Simulation summary

| crystal | symmetry | case | method | result | measured |
|---|---|---|---|---|---|
| corundum-type vanadium sesquioxide | R-3c | - | r2SCAN | crystallographic density D<sub>x</sub> 5.02 g/cm3; signed distance to the hull of all other phases (positive above) -35 meV/atom; cohesive energy 6.22 eV/atom; N(E<sub>F</sub>) 0.37 per eV per atom | density 4.87 g/cm³ (corundum, given as specific gravity), cohesive energy 6.21 eV per atom (heats of formation) |
| Au1 K1 Se2 | P4/mbm | - | HSE06 | computed bandgap 1.59 eV | - |
| B1 Be1 Zr1 | P-6m2 | spin polarization neglected | r2SCAN | mean atomic volume 11.8 Å^3/atom | - |
| SrRe<sub>2</sub>O<sub>8</sub> (strontium perrhenate) | I4/m | - | PBE | mean atomic volume 22.6 Å^3/atom | - |
| Cd1 La3 Na1 O6 | R-3c | - | r2SCANh | computed smallest direct band-gap energy E<sub>g</sub>,dir 4.09 eV; crystallographic density D<sub>x</sub> 6.92 g/cm3; signed distance to the hull of all other phases (positive above) 56 meV/atom | - |
| Ag1 Co1 Cs3 O4 | C2/m | - | r2SCAN | crystallographic density D<sub>x</sub> 4.40 g/cm3; cohesive energy 3.56 eV/atom | - |
| Cr2 Li4 O7 Tc1 | P1 | - | r2SCAN+U | net magnetization 0.21 μB per atom | - |
| Hf2 Lu1 O8 Ta1 | P1 | - | r2SCAN | crystallographic density D<sub>x</sub> 10.40 g/cm3; cohesive energy 7.59 eV/atom | - |